Computed values

According to HSE06+D3(BJ), Zr4Se5S3 (space group Pm) has a volume of 23.3 Å³/atom.

According to PBEsol, CrTiP (space group P-62m) (+0.8% biaxial strain in the (0001) plane) has a computed VBM–CBM gap of 0.00 eV.

According to r2SCAN, RhCo3Ru2 (space group Pmm2) has a ΔHf of 0.11 eV atom⁻¹.

According to TM, ZnCu2Al2Te6 (space group P1) (remark: doubtful: it includes the strain energy of another functional's geometry) has a ΔHf of -0.17 eV atom⁻¹.

At the PBEsol level, Co9B2Ge4 (space group I-42m) shows a ΔHf of -0.29 eV atom⁻¹.

At the PBEsol+DMFT level, CrRhNi6 (space group Fmmm) shows a maximum long-time d-shell magnetic moment in the paramagnetic phase of 1.351 μ_B, a largest instantaneous d-electron local moment of 2.502 μ_B and a quasiparticle mass renormalization of 1.883.

According to HSE06, AlW2Nb (space group P4/mmm) (P4/mmm order with 33% unlike pairs) has a computed VBM–CBM gap of 0.00 eV.

At the PBEsol+D3 level, Rb2GeClBr5 (space group I4mm) shows a CBM effective mass of 0.43 mₑ.

At the r²SCAN+D4 level, C4H10N2O2 (space group Pnma) (+1.6% biaxial strain in the (100) plane) shows a CBM effective mass of 2.36 mₑ.

At the PBEsol level, Sc4SbTe3 (space group Fmmm) shows an a-axis lattice constant of 8.205 Å, a lattice parameter b of 8.215 Å, a length of lattice vector c of 11.64 Å, a crystal density of 5.795 g/cc and a mean nearest-neighbor separation of 2.877 Å.

At the r²SCAN+D3(BJ) level, W3Sc4S (space group Cmmm) shows a density of states within about 0.2 eV of the Fermi energy of 0.683 states/eV per atom.

At the HISS level, monoclinic tungstic oxide (space group P21/c) (+3% shear strain between [010] and [001]) shows a CBM effective mass of 0.43 mₑ. In the lab, unstrained WO3 (P21/c) shows an electron mass of 0.9 m_e (298 K, approximate value).